| Crystal | Space group | Method | Volume [Å³ per atom] |
|---|---|---|---|
| rhombohedral ordered InTe0.4Se0.2S0.4 | R-3m | PBEsol | 25.2 |
| orthorhombic Hf4Zn | Fmmm | PET-MAD-S 1.6 (machine-learned potential) | 20.7 |